Simulation summary

compound  symmetry  system  functional  remark  density of states within about 0.4 eV of the Fermi level [states/eV per atom]
Al₂WHf₃C₂  P3m1, No. 156  silicon-on-carbon substitution (Si_C) (next to 3 Hf and 3 W), 1 out of 8  r2SCAN+rVV10  -  0.307
ordered Hf₀.₂Ti₀.₈N  R3̄m, No. 166  -  r²SCAN  -  0.398
MoTiC  P3m1, No. 156  nitrogen-on-carbon substitution (N_C), 1 out of 9  vdW-DF  -  0.565
NbSe₂  P6₃/mmc, No. 194  -  PBE+D3(BJ)  doubtful  0.710